Simulation summary

tetragonal Th3Si2 (P4/mbm, tetragonal), (201) surface by r²SCAN => surface energy 1.31 J/m²
hexagonal ZnWN2 (P63/mmc, hexagonal) by HSE06 => calculated least direct gap 2.39 eV
orthorhombic Ti5Ru6Al (Immm, orthorhombic) by r²SCAN => magnetic moment 0.00 μB per atom
Hf4TiC5 (I4/m), neutral C vacancy by r²SCAN => change of the net moment by a vacancy 0.00 μB
trigonal ordered Mg0.2Zn0.8Se (P3m1, trigonal), (11-20) surface by r²SCAN (remark: on (11−20), next to Se and Zn) => barrier to splitting adsorbed H2 in r2SCAN 1.46 eV, barrier to splitting gaseous H2 in r2SCAN 1.334 eV, energy of H2's fragments side by side in r2SCAN 1.32 eV, transition-state energy for splitting H2 in r2SCAN 1.33 eV
orthorhombic Sc3IrO (Cmcm, orthorhombic), (110) surface by r²SCAN+rVV10 => work function 3.43 eV
cubic Co3Ru (Fm-3m, cubic) by r²SCAN => shear modulus 95 GPa, Young's modulus 250 GPa
m-hafnium(IV) oxide, (11-1) surface, on: anion by r²SCAN => adsorption energy of H on an anion 1.20 eV
orthorhombic BaCu3Al2 (Cmmm, orthorhombic), (131) surface by r²SCAN (remark: perhaps lowered by a distortion) => surface energy 0.82 J/m²
monoclinic Ag2CdSiTe2Se2 (C2, monoclinic) by r²SCAN+rVV10 => density 5.68 g/cm³, energy above competing phases 57 meV/atom, cohesive energy 3.15 eV/atom
triclinic MnFe4Ga (P-1, triclinic), (10-3) surface by r²SCAN => work function 4.61 eV
monoclinic Sc2GeO5 (C2/c, monoclinic) by r²SCAN => bulk modulus 129 GPa
TiGeO4 (P-421m), (110) surface by r²SCAN+rVV10 => surface energy 0.99 J/m²
monoclinic BaBi2O4 (C2/m, monoclinic) by HSE06 => calculated least direct gap 4.05 eV, calculated band gap with spin-orbit coupling 3.91 eV, density 6.49 g/cm³, energy above competing phases -35 meV/atom
tetragonal ordered MgTe0.2Se0.8 (I-4m2, tetragonal) by r²SCAN => volume 27.7 Å³ per atom
monoclinic AlI3Cl6 (C2/c, monoclinic), (11-1) surface by r²SCAN+rVV10 => surface energy 0.14 J/m²